Computed values

- K2Cd2OSe2 (space group C2/m), +3% biaxial strain in the (010) plane, other dimensions held: DFT-r2SCAN elastic strain energy 8.619 meV per atom, average in-plane stress (tensile positive) 1.696 GPa
- ZnCdSi2SbP3 (space group P1): DFT-HSE06 average distance from Sb to its 4 nearest neighbors 2.605 Å
- CdCa3O4 (space group Pm-3m): DFT-HSE06 (remark: doubtful: it includes the strain energy of another functional's geometry) enthalpy of mixing ΔH_mix from the Fm-3m end members CaO and CdO -13.04 meV per atom
- ZnCoZrSc (space group P4mm), +3% shear strain between [001] and [100]: PBEsol+SOC electronic density of states near the Fermi level (within about 0.2 eV) 0.816 states/eV per atom, largest atomic spin magnetic moment 0.795 Bohr magnetons, maximum absolute local orbital moment 0.040 Bohr magnetons